Calculated properties

* tetragonal Sc2Co (I4/mcm, No. 140): r²SCANh spin moment per Sc atom 0.00 μB, spin moment per Co atom 1.46 μB